DFT results

Within r2SCAN meta-GGA, KEuPO4 (Pnma) is found to have a minimum phosphorus–oxygen bond distance d_min of 1.54 angstrom, a minimum europium–oxygen bond distance d_min of 2.56 angstrom and a minimum potassium–oxygen bond distance d_min of 2.65 angstrom.
Ge2LaPd (Cmcm, No. 63) was studied in r2SCAN meta-GGA, where its unscreened Drude plasma frequency ħω_p equals 4.41 eV, its lowest of the three principal unscreened plasma energies equals 2.97 eV, its energy of the lowest-lying plasmon equals 13.17 eV, its absorptance averaged over the solar spectrum in the opaque limit equals 43 %, its VLT (10 nm film) equals 30 % and its hyperbolic bandwidth equals 0.00 eV.
Within r2SCAN meta-GGA, Mn4InGaC2 (P-6m2) is found to have an elastic shear modulus of 88.1 GPa, a modulus of elasticity in tension of 220 GPa, a Poisson's ratio σ of 0.25, a theoretical density of 7.34 g/cc, a modulus of hydrostatic compression of 147 GPa and a universal anisotropy of 0.02.
copper germanate (C2/m, No. 12) was studied in HSE06 hybrid DFT, where its maximum absolute local magnetic moment on Cu (atomic-sphere integration) equals 0.76 μB.
AgMnPuO6 (P-31c) was studied in r2SCAN meta-GGA, where its saturation magnetic polarisation Js equals 0.41 T.
AsCu5 (Cmme, No. 67) was studied in r2SCAN meta-GGA, where its hyperbolic bandwidth equals 0.00 eV and its absorptive part ε2 of the interband dielectric function averaged from 800 to 2500 nm equals 59.
Within r2SCAN meta-GGA, CsLiS3Ti (Cmcm, No. 63) is found to have an enthalpy of formation of -1.6 eV/atom.
Within r2SCAN meta-GGA, CaGaMgZn (F-43m, No. 216) is found to have a Drude plasma energy ħΩ_p of 6.25 eV, a Fermi-surface rms average of vF of 11.1 ×10⁵ m/s and a resistivity–mean free path product (ρλ) of 13.9 ×10⁻¹⁶ Ω m².
BrCl5Cs2Th (I4mm, No. 107) was studied in HSE06 hybrid DFT, where its computed electronic band gap equals 5.9 eV.
CsF8I (P4/nmm, No. 129) was studied in r2SCAN meta-GGA, where its mean atomic volume equals 16 Å3/atom.
Cl6Fe2Hg (P2_1/c, No. 14) was studied in r2SCAN+U+rVV10, where its average Hg Bader charge equals 0.57 e, its average Fe Bader charge equals 1.50 e and its average Cl Bader charge equals -0.59 e.
Within r2SCAN+rVV10 shifted to the HSE06 gap, Ag3Cl4Cu (I-42m, No. 121) is found to have a computed E_onset − Eg of 0.47 eV, an energy at which direct absorption first reaches 10 per micrometre of 4.11 eV, a 589 nm absorption coefficient due to k-conserving transitions of 0.28 per μm and an ideal solar cell efficiency for a 0.5 μm thick absorber with direct absorption only of 12.9 %.
V2Fe3Pt3 (Pmmm) was studied in r2SCAN meta-GGA, where its D(EF) with spin-orbit interaction equals 0.53 per eV per atom and its SOC-corrected cohesive energy equals 5.23 eV/atom.
Ba2NiPt3Sn4 (P-4m2, No. 115) was studied in r2SCAN meta-GGA, where its theoretical density equals 9.71 g/cc.
Within r2SCAN meta-GGA, CaLa2MgNi (P4/mmm, No. 123) is found to have an absorptive part of the interband relative permittivity at 0.5 eV of 61, an absorptive part of the interband relative permittivity at 0.75 eV of 40, an absorptive part of the interband relative permittivity at 1 eV of 26, an absorptive part of the interband relative permittivity at 1.25 eV of 23, an absorptive part of the interband relative permittivity at 1.5 eV of 18 and an absorptive part of the interband relative permittivity at 2 eV of 17.
Within r2SCAN meta-GGA, Mg2Sr3Zn7 (R-3m, No. 166) is found to have a Bader volume averaged over Sr sites of 20.2 Å³, a Bader volume averaged over Mg sites of 8.5 Å³ and a Bader volume averaged over Zn sites of 26.1 Å³.
Within r2SCAN+rVV10, Zn(NO3)2·2H2O (P21/c) is found to have a minimum hydrogen–oxygen bond distance d_min of 0.97 angstrom, a minimum nitrogen–oxygen bond distance d_min of 1.22 angstrom and a minimum zinc–oxygen bond distance d_min of 2.02 angstrom.
Within HSE06 hybrid DFT, MoNb3S6 (P6_322, No. 182) is found to have a computed minimum direct band gap of 0.10 eV.
Within r2SCAN meta-GGA, AsC2Nb4S (P-6m2, No. 187) is found to have a ρ × λ (worst axis) of 23.5 ×10⁻¹⁶ Ω m².
As4Pd3SnSr2 (P-4m2, No. 115) was studied in r2SCAN meta-GGA, where its Drude plasma energy ħΩ_p equals 3.30 eV, its Fermi-surface rms average of vF equals 5.17 ×10⁵ m/s, its resistivity–mean free path product (ρλ) equals 25.2 ×10⁻¹⁶ Ω m², its smallest principal plasma frequency equals 1.70 eV, its plasma frequency along the direction where it is highest equals 3.87 eV and its resistivity scaling figure of merit ρλ for the best axis equals 19.1 ×10⁻¹⁶ Ω m².
Within r2SCAN meta-GGA, GdOSbZn (P4/nmm, No. 129) is found to have an energy offset ΔE to the next same-spin valence band of 0.00 eV.
AsRhTi (P-62m, No. 189) was studied in HSE06 hybrid DFT, where its computed electronic band gap equals 0.0 eV.
Within r2SCAN meta-GGA, La5NiIn2 (Pbam) is found to have a principal component of the electric field gradient at the nickel site of 12.7 ×10²¹ V/m², an asymmetry parameter of the electric field gradient at Ni of 0.04, a Ni NQCC (absolute value) of 49.7 MHz, a frequency of the uppermost Ni NQR line of 24.8 MHz, a principal component of the electric field gradient at the indium site of 6.02 ×10²¹ V/m² and an asymmetry parameter of the electric field gradient at In of 0.35.
Er4Ni13C4 (Cmmm) was studied in r2SCAN meta-GGA, where its average Er Bader charge equals 1.64 e, its average Ni Bader charge equals -0.20 e and its average C Bader charge equals -0.98 e.
CaCu5 (R32, No. 155) was studied in r2SCAN meta-GGA, where its 11 component of the elastic stiffness tensor in Voigt notation equals 95.2 GPa, its 12 component of the elastic stiffness tensor in Voigt notation equals 87.7 GPa, its 13 component of the elastic stiffness tensor in Voigt notation equals 76.3 GPa, its 33 component of the elastic stiffness tensor in Voigt notation equals 154 GPa, its 44 component of the elastic stiffness tensor in Voigt notation equals 21.4 GPa and its 14 component of the elastic stiffness tensor in Voigt notation equals -4.7 GPa.
Within r2SCAN meta-GGA, phenacite-type germanium nitride is found to have an electron effective mass in the ab plane of 0.28 mₑ and an electron effective mass along c of 0.24 mₑ.
Ag2Cl4Sn (I4_1/amd, No. 141) was studied in r2SCAN+rVV10, where its conduction-band density-of-states effective mass equals 1.3 mₑ, its electron effective density of states (Nc) at 300 K equals 3.7e+19 cm^-3, its gap to the next-higher conduction band equals 1.25 eV, its effective mass of holes equals 2.2 mₑ, its valence-band density-of-states effective mass equals 8.6 mₑ and its 300 K effective density of valence-band states NV equals 6.3e+20 cm^-3.
Al2La5Sn5 (C2/m, No. 12) was studied in r2SCAN meta-GGA, where its ρ × λ (worst axis) equals 43.1 ×10⁻¹⁶ Ω m².
Within r2SCAN+rVV10 shifted to the HSE06 gap, Ba3OP3Ta (Pnma, No. 62) is found to have a na(589 nm) of 2.77, a b-axis refractive index at 589 nm of 3.79 and a refractive index for 589 nm light polarised parallel to the c-axis of 3.58.
In2IrSn (Cmcm, No. 63) was studied in r2SCAN meta-GGA, where its 5d orbital population per Ir atom (occupied states) equals 8.2, its occupied Ir 5d band center relative to the Fermi level equals -2.71 eV, its 5s orbital population per In atom (occupied states) equals 1.1, its occupied In 5s band center relative to the Fermi level equals -5.80 eV, its 5p orbital population per In atom (occupied states) equals 2.1 and its occupied In 5p band center relative to the Fermi level equals -3.87 eV.
Within r2SCAN meta-GGA, Ga4Ir5Ni (P4/mmm, No. 123) is found to have an average Ni Bader charge of 0.40 e, an average Ir Bader charge of -0.79 e and an average Ga Bader charge of 0.89 e.
Cs2KPa2O7 (I4/mmm) was studied in r2SCAN meta-GGA, where its unscreened Drude plasma frequency ħω_p equals 1.45 eV, its lowest of the three principal unscreened plasma energies equals 0.62 eV, its energy of the lowest-lying plasmon equals 0.98 eV, its width of the transparent window on the high-energy side of the plasmon equals 3.36 eV, its absorptance averaged over the solar spectrum in the opaque limit equals 85 % and its VLT (10 nm film) equals 92 %.